1. Sr2Ca6Ir (Fm-3m): r²SCAN electrons per atom (filled shells, Ir 5d) 9.0, band centre from the Fermi level (filled shells, Ir 5d) -2.12 eV
2. triclinic K2HgPu3O12 (P-1): r2SCAN+U electrons per atom (filled shells, K 3p) 6.0, band centre from the valence band top (filled shells, K 3p) -11.89 eV, electrons per atom (filled shells, Hg 5d) 9.7, band centre from the valence band top (filled shells, Hg 5d) -5.25 eV, electrons per atom (filled shells, Pu 6d) 1.6, band centre from the valence band top (filled shells, Pu 6d) -3.47 eV
3. cubic PdBe4Al (F-43m): r²SCAN electrons per atom (filled shells, Pd 4d) 9.1, band centre from the Fermi level (filled shells, Pd 4d) -4.99 eV, electrons per atom (filled shells, Al 3p) 1.7, band centre from the Fermi level (filled shells, Al 3p) -5.43 eV
4. tetragonal GaPO4 (I-4): r²SCAN electrons per atom (filled shells, Ga 4s) 0.5, band centre from the valence band top (filled shells, Ga 4s) -6.96 eV, electrons per atom (filled shells, Ga 4p) 0.8, band centre from the valence band top (filled shells, Ga 4p) -4.18 eV, electrons per atom (filled shells, P 3p) 1.0, band centre from the valence band top (filled shells, P 3p) -4.60 eV